Calculated properties

TaO(OH)₃(H₂O)₂ + C₃H₆O₃ = Ta(C₃H₄O₃)(OH)₃(H₂O) + 2 H₂O (aqueous) (ligand, in any protonation state: L-lactate) was studied in r2SCAN-D4/SMD//B3LYP-D4 with 12 explicit outer waters (remark: not checked against measurements, and ωB97M-V/SMD's mean absolute error on binding constants is 1.8 log units), where its log_10 K (25 °C) equals 8.5.
the reaction [MoO₄]²⁻ + HF ⇌ [MoO₃F(OH)]²⁻ in aqueous solution was studied in r2SCAN-D4/SMD//B3LYP-D4 with no outer waters (remark: not checked against measurements, and ωB97M-V/SMD's mean absolute error on binding constants is 8.1 log units), where its log_10 K (25 °C) equals 2.8.